At the hybrid DFT (HSE06) level, the (001) surface plane of orthorhombic BaMgAg (#62) (4.5 Å film) (remark: doubtful: it includes the strain energy of another functional's geometry) shows a surface energy of 0.46 J m-2.